Simulation summary

Within BEEF-vdW, the (10$\bar{1}$0) facet of ScIrSn (P$\bar{6}$2m) (thickness t = 6.5 Å) is found to have a DOS near E$_{F}$ (about ±0.2 eV) of 0.747 states/eV per atom.

The point defect Sn$_{As}$ in Ga$_{4}$P$_{2}$AsSb (Pm) (1 out of 4) was studied in rMS-RPBEl (remark: doubtful: it includes the strain energy of another functional's geometry), where its substitutional energy equals 1.31 eV.

Within rVV10, the neutral point defect Sn$_{S}$ (site 1 of 5) in Mo$_{3}$SnS$_{5}$Se$_{3}$ (P3m1) (36 atoms/cell) (remark: doubtful: the moment doesn't fit the electron count, so bands are partly filled on this k-mesh) is found to have a calculated ε(lowest unoccupied) − ε(highest occupied) of 0.000 eV.

Within r²SCAN, the point defect Pt$_{Au}$ (site 1 of 3) in AuSnSb (R3) (1 out of 12) is found to have a substitutional energy of -0.89 eV.

The neutral point defect Li$_{i}$ in RbNaPtAs$_{2}$ (C2/c) (30-atom simulation cell, with respect to the elemental phases) was studied in r²SCAN, where its formation enthalpy equals 0.73 eV.

Within r²SCAN, the (0 0 1) facet of Zr$_{2}$In (C2/m) (thickness t = 6.9 Å) is found to have a DOS near E$_{F}$ (about ±0.2 eV) of 0.860 states/eV per atom.

Within GGA-PBEsol, the (1 0 1) facet of Zr$_{2}$Ge (I4/mcm) (thickness t = 8.3 Å) is found to have a surface energy γ of 2.06 J/m^2.

Within r²SCAN, Zn substituting for Al (site 2 of 4) in TiCo2Ni3Al4 (P4mm) (25% Zn) is found to have a length of lattice vector a of 2.825 angstrom, a unit-cell parameter c of 14.83 angstrom, a ⟨d⟩ from the doped site to its 8 NNs of 2.471 angstrom and a per-atom volume change ΔV/V$_{0}$ of -0.112 %.